| Formula | Symmetry | Case | Functional | Remark | Result | lab value |
|---|---|---|---|---|---|---|
| orthorhombic Be5ZnAs2Se3 | No. 44 | - | r2SCAN+rVV10 | - | ΔH_f -0.55 eV per atom | - |
| orthorhombic LiZnInAsP | No. 25 | - | r2SCAN meta-GGA | - | rigidity modulus 40 GPa; Young's modulus 99 GPa | - |
| tetragonal Mo2TcGe | No. 131 | (211) surface plane | DFT (PBEsol) | - | specific surface energy 2.43 J/m^2 | - |
| monoclinic Sr3Ca2Ge2N6 | No. 12 | - | r2SCAN meta-GGA | - | crystal density 4.46 g/cm^3; energy relative to competing phases -17 meV per atom; cohesion energy 4.42 eV per atom | - |
| cubic LiNbRhIn | No. 216 | - | r2SCAN meta-GGA | - | ΔH_f -0.45 eV per atom | - |
| orthorhombic Ba3Ag4Ga4 | No. 71 | - | r2SCAN meta-GGA | - | magnetic moment 0.00 Bohr magnetons per atom | - |
| V2O5 | P4/nmm | - | r2SCAN+rVV10 | - | rigidity modulus 34 GPa; Young's modulus 87 GPa | - |
| CaBe2As2 | P-3m1 | - | r2SCAN meta-GGA | - | rigidity modulus 55 GPa; Young's modulus 132 GPa | - |
| monoclinic Sc9W11Ge4Si12 | No. 6 | - | r2SCAN meta-GGA | - | compression modulus 177 GPa | - |
| normal spinel magnesium aluminate | - | temperature: 300 | Boltzmann equation in the hybrid HSE06 | - | average lattice thermal conductivity at 300 K from the Boltzmann transport equation (HSE06) 36.16 W/m-K; HSE06-BTE phonon thermal conductivity at 300 K, minimised over all directions 36.16 W/m-K; lattice thermal conductivity anisotropy ratio κ_max/κ_min at 300 K (BTE, HSE06) 1.00; mean frequency-normalised phonon linewidth at 300 K from HSE06 Boltzmann transport 0.79 %; κ_C/(κ_P + κ_C) at 300 K (phonon BTE, HSE06) 3.45 % | thermal conductivity = 14.6 W/(m K) (spinel, 300 K) |
| monoclinic Sr4Ag2HgCd3V6O24 | No. 15 | - | r2SCAN meta-GGA | - | crystal density 5.37 g/cm^3; energy relative to competing phases 11 meV per atom; cohesion energy 5.18 eV per atom | - |
| orthorhombic Mn3Sb | No. 63 | - | r2SCAN meta-GGA | - | ΔH_f -0.13 eV per atom | - |
| Na7Ca2Pd | Cmcm | - | r2SCAN meta-GGA | - | ⟨ε_2^inter⟩ (λ = 800–2500 nm) 11.5; ⟨σ_abs⟩/V over the 700–1350 nm band for a small sphere in H₂O 2.7 μm² per μm³; ⟨σ_abs⟩/V over the 400–700 nm band for a small sphere in H₂O 105.9 μm² per μm³ | - |
| FeGa3As4 | P-4m2 | carriers: holes | HSE06 hybrid DFT | without spin-orbit coupling | smallest eigenvalue of the HSE06 hole effective mass tensor 1.28 mₑ; HSE06 hole effective mass along the heaviest direction 1.85 mₑ; assured DOS mass m_d* for holes from HSE06 3.43 mₑ; HSE06 hole complexity factor 4.1; assured valence-band Fermi surface complexity factor N_v*K* from HSE06 3.2; HSE06 minimum direct VB1–VB2 splitting near the VBM 0.00 eV | - |
| cubic Pb3Zn3W2O12 | No. 230 | temperature: 300 | Boltzmann equation in r2SCAN+U | - | average lattice thermal conductivity at 300 K from the Boltzmann transport equation with r2SCAN+U 1.09 W/m-K; smallest principal value of the lattice thermal conductivity tensor at 300 K from the Boltzmann transport equation with r²SCAN+U 1.09 W/m-K; ratio of maximum to minimum directional lattice thermal conductivity at 300 K from the Boltzmann transport equation with r2SCAN+U 1.00; mean relative phonon linewidth at 300 K (r2SCAN+U) 7.9 %; relative coherence contribution to the lattice thermal conductivity at 300 K (r2SCAN+U) 72 % | - |
| monoclinic Te3Se | No. 5 | - | r2SCAN+rVV10 | - | atomic volume 32.1 Å³/atom | - |
| rhombohedral ZnNi(BO3)2 | No. 148 | - | r2SCAN meta-GGA | - | rigidity modulus 91 GPa; Young's modulus 233 GPa | - |
| orthorhombic Be2TaBO6 | No. 72 | - | r2SCAN meta-GGA | - | atomic volume 9.4 Å³/atom | - |
| monoclinic Pb3MoO6 | No. 11 | - | HSE06 hybrid DFT | - | atomic volume 18.9 Å³/atom | - |
| monoclinic LaLuV2O6 | No. 4 | - | r2SCAN+U | - | crystal density 7.31 g/cm^3; energy relative to competing phases 27 meV per atom | - |
| orthorhombic SrDy2O4 | No. 62 | - | r2SCAN meta-GGA | - | rigidity modulus 69 GPa; Young's modulus 175 GPa | - |
| Mg9Ag6Sb8 | F-43m | - | r2SCAN meta-GGA | - | atomic volume 25.7 Å³/atom | - |
| Zr3Al2SiN | Fd-3m | (111) surface | r2SCAN meta-GGA | - | specific surface energy 1.42 J/m^2 | - |
| monoclinic Cs2Cr3Te4 | No. 15 | temperature: 300 | Boltzmann equation in r2SCAN | without scattering by spins | average lattice thermal conductivity at 300 K from the Boltzmann transport equation with r2SCAN 0.50 W/m-K; lowest directional κ_L at 300 K (r2SCAN, phonon BTE) 0.21 W/m-K; κ_L,max/κ_L,min at 300 K (r2SCAN, BTE) 3.29 | - |